Calculated properties

Within HSE06 on r2SCAN geometries, an O atom (neighbours Ga at 1.77 Å (which has 4 O), Ga at 1.78 Å (4 O); 2.84 Å from the defect) at an O vacancy (charge +2; the missing O was bonded to 3 Ga; nearest metals Ga at 2.2 Å, Ga at 2.4 Å, Ga at 2.5 Å, Ga at 2.5 Å and Ga at 2.8 Å) in amorphous gallium zinc oxide with an atomic Ga:Zn ratio of 5:1 (remark: such values missed their lab check; a learned potential made the glass; includes a lasting rearrangement of the glass; the sign means little, as η is near 1) is found to have a quadrupole coupling C_Q of ¹⁷O of 4.85 MHz and a field-gradient asymmetry η of 0.98.

Within LAK on r2SCAN geometries, an O atom (bonded to 2 Ga and 1 Zn at 1.85 to 1.96 Å) in In-Ga-Zn oxide (amorphous, 1:4:1 metal atomic ratio) (quenched, defect-free, sample ID 6) (remark: such values missed their lab check; a learned potential made the glass) is found to have a quadrupole coupling C_Q of ¹⁷O of 4.27 MHz.

Within LAK on r2SCAN geometries, an O atom (bonded to 2 In and 1 Ga; 3.63 Å from the defect) at an O vacancy holding one H (charge -1; as H on metal; the missing O was bonded to 1 In, 1 Ga and 1 Zn; nearest metals Ga at 1.8 Å, Zn at 1.9 Å, Zn at 2.5 Å, In at 2.7 Å and Ga at 3.6 Å) in In-Ga-Zn oxide (amorphous, 2:1:2 metal atomic ratio) (remark: such values missed their lab check; a learned potential made the glass; it may ionize in a larger cell; metals trap two of the electrons, and in HSE06 such forms are almost never as stable as charge +1) is found to have a quadrupole coupling C_Q of ¹⁷O of 5.32 MHz.

An O atom (bonded to 1 In, 1 Ga and 2 Zn; 2.41 Å from the defect) at an O vacancy with one H 2.7 Å away (charge -1; as H on metal; the missing O was bonded to 2 In and 2 Zn; the metals nearest to the vacant site are In at 1.7 Å, Zn at 1.9 Å, In at 2.0 Å, Zn at 2.7 Å and Ga at 3.6 Å) in amorphous In-Ga-Zn oxide (In:Ga:Zn = 5:1:6) was studied in r²SCAN (remark: such values missed their lab check; a learned potential made the glass; it may ionize in a larger cell; metals trap two of the electrons, and in HSE06 such forms are almost never as stable as charge +1), where its quadrupole coupling C_Q of ¹⁷O equals 2.18 MHz and its field-gradient asymmetry η equals 0.87.

Within LAK on r2SCAN geometries, an O atom (bonded to 1 In and 2 Ga at 1.83 to 2.17 Å) in In-Ga-Zn oxide (amorphous, 3:2:1 metal atomic ratio) (quenched, defect-free, sample ID 7) (remark: such values missed their lab check; a learned potential made the glass) is found to have a quadrupole coupling C_Q of ¹⁷O of 4.11 MHz.

Within r²SCAN, an O atom (bonded to 3 Ga; 2.96 Å from the defect) at an O vacancy holding two H (charge +2; as one H on metal and a hydroxyl; the missing O was bonded to 2 Ga and 1 Zn; nearest metals Ga at 1.8 Å, Ga at 1.9 Å, Zn at 3.2 Å, Ga at 3.4 Å and Ga at 3.5 Å) in amorphous Ga-Zn oxide (Ga:Zn = 2:1) (remark: such values missed their lab check; a learned potential made the glass) is found to have a quadrupole coupling C_Q of ¹⁷O of 4.57 MHz and a field-gradient asymmetry η of 0.53.

Within HSE06 on r2SCAN geometries, an O atom (bonded to 3 In and 1 Ga; 3.65 Å from the defect) at an O vacancy (charge 0; the missing O was bonded to 2 In and 2 Ga; nearest metals Ga at 1.3 Å, In at 1.9 Å, In at 2.2 Å, Ga at 2.6 Å and Ga at 3.6 Å) in amorphous indium gallium oxide with an atomic In:Ga ratio of 1:1 (remark: such values missed their lab check; a learned potential made the glass) is found to have a quadrupole coupling C_Q of ¹⁷O of -3.41 MHz.

Within r²SCAN, an O atom (bonded to 2 In and 1 Ga; 2.99 Å from the defect) at interstitial H (charge -1; as a hydroxyl; nearest metals In at 2.4 Å, In at 2.5 Å, In at 2.7 Å, In at 2.9 Å and Ga at 3.2 Å) in In-Ga-Zn oxide (amorphous, 10:1:1 metal atomic ratio) (remark: such values missed their lab check; a learned potential made the glass; it may ionize in a larger cell; metals trap two of the electrons, and in HSE06 such forms are almost never as stable as charge +1; includes a lasting rearrangement of the glass) is found to have a quadrupole coupling C_Q of ¹⁷O of 4.92 MHz and a field-gradient asymmetry η of 0.87.